{"compound": "the reaction N2H4* → 2 NH2* on Ru(0001) precovered with 1.3 PhEt per nm²", "system": "1.59 nm² cell, PhEt: ethylbenzene", "method": "RPBE//rev-vdW-DF2", "remark": "not checked against measurements", "reaction energy (each species adsorbed separately) [eV]": -1.66}